Computed values

Q: What does evGW@r2SCAN give for hexagonal Ca3P2 (space group P6_3/mmc)?
A: The calculated lowest direct band-gap energy E_dir is 3.359 eV and the median optical excitation energy is 6.048 eV.

Q: What does HSE06 give for monoclinic Na4Ag2I5Cl (space group C2/m)?
A: The calculated lowest direct band-gap energy E_dir is 3.558 eV and the harmonic mean of the directional hole effective masses is 0.691 m_e.